Simulation summary

Mn on Sn's site in rutile SnO2 (P42/mnm) (charge -1, spin 2, about C2h symmetry, nucleus: Sn with 6 O at 2.00 to 2.08 Å, 3.71 Å from the atom with the most spin, mean of 2 alike) was studied in r2SCAN on HSE06 geometries (remark: rough, as it's sensitive to the k-mesh; the isotropic part lacks core polarization), where its isotropic ¹¹⁹Sn hyperfine coupling a equals -38.6 MHz and its axial ¹¹⁹Sn hyperfine coupling b (A∥ = a + 2b) equals -1.10 MHz.